crystal  symmetry  theory  reflectivity (450 nm) [%]  reflectivity (550 nm) [%]  reflectivity (633 nm) [%]  reflectivity (650 nm) [%]
YCu2F8  I422  r2SCAN meta-GGA  7  8  6  6
hexagonal Ti4GeC2Sb  P-6m2  r2SCAN meta-GGA  41  49  48  50
cubic La4PtIn12  Im-3m  r2SCAN meta-GGA  63  67  69  69
rhombohedral SrCa2Zn2Si2  R-3m  r2SCAN+rVV10  44  49  45  44
Zr2Ni3Si  P63/mmc  r2SCAN meta-GGA  55  59  58  58
tetragonal BaSc2Sn2O  P4/mmm  r2SCAN meta-GGA  38  43  41  41
tetragonal NiIr4Ga5  P4/mmm  r2SCAN meta-GGA  43  45  50  51
hexagonal LuPdSn  P-62m  r2SCAN meta-GGA  43  49  60  61
orthorhombic TbRhSb  Pnma  r2SCAN meta-GGA  40  40  42  41
C40 titanium disilicide  P6222  r2SCAN meta-GGA  42  44  50  51
tetragonal Sc4Mg3Zr  P4/mmm  r2SCAN meta-GGA  52  54  56  58
ScIrH3  Cmcm  r2SCAN meta-GGA  43  34  40  41